With LAK ΔSCF on r2SCAN geometries, we obtain for a Zn atom (neighbours O at 1.94, 1.97, 1.98 and 2.05 Å; nearest metal Zn at 2.49 Å; 3.64 Å from the defect) at interstitial H (charge +1; as a hydroxyl; nearest metals In at 2.6 Å, In at 2.7 Å, In at 2.7 Å, Zn at 2.8 Å and In at 2.9 Å) in amorphous In-Zn oxide (In:Zn = 2:1) (remark: not checked against measurements; a learned potential made the glass; includes a lasting rearrangement of the glass; without the cell's charged background, about 0.2 eV higher per unit of positive charge) an EB(Zn 2p) − ⟨EB(Zn 2p, defect-free film)⟩ of 0.47 eV.
Calculations on a Zn atom (neighbours O at 2.03, 2.04, 2.21 and 2.40 Å; H at 1.58 Å; nearest metal Zn at 2.68 Å; 1.58 Å from the defect) at two interstitial H from a split H2 (charge 0; as one H on metal and a hydroxyl; the metals nearest to either H are Zn at 1.6 Å, In at 2.7 Å, In at 2.8 Å, Zn at 2.8 Å and In at 3.1 Å) in amorphous In-Ga-Zn-O (In:Ga:Zn = 2:1:2) with r2SCAN ΔSCF (remark: not checked against measurements; a learned potential made the glass) yield an EB(Zn 2p) − ⟨EB(Zn 2p, defect-free film)⟩ of 0.19 eV.
Calculations on a Zn atom (neighbours O at 1.92, 2.11 and 2.14 Å; H at 1.57 Å; nearest metal Ga at 2.85 Å; 1.57 Å from the defect) at an O vacancy holding one H (charge -1; as H on metal; the missing O was bonded to 1 Ga and 2 Zn; nearest metals Zn at 1.5 Å, Zn at 2.1 Å, Ga at 2.7 Å, Ga at 2.9 Å and Ga at 3.4 Å) in amorphous ternary oxide containing gallium and zinc in a mole ratio of 1 to 1 with HSE06 ΔSCF on r2SCAN geometries (remark: not checked against measurements; a learned potential made the glass; metals trap two of the electrons; without the cell's charged background, about 0.2 eV higher per unit of positive charge) yield an EB(Zn 2p) − ⟨EB(Zn 2p, defect-free film)⟩ of 0.28 eV.
With LAK ΔSCF on r2SCAN geometries, we obtain for a Zn atom (with a share of the trapped electrons; neighbours O at 2.00, 2.04 and 2.13 Å; nearest metal Ga at 2.60 Å; 1.6 Å from the defect) at an O vacancy (charge 0; the missing O was bonded to 1 Ga and 2 Zn; nearest metals Ga at 1.5 Å, Zn at 1.6 Å, Zn at 2.5 Å, Ga at 3.2 Å and Ga at 3.5 Å) in amorphous ternary oxide containing gallium and zinc in a mole ratio of 5 to 1 (remark: not checked against measurements; a learned potential made the glass) an EB(Zn 2p) − ⟨EB(Zn 2p, defect-free film)⟩ of 0.02 eV.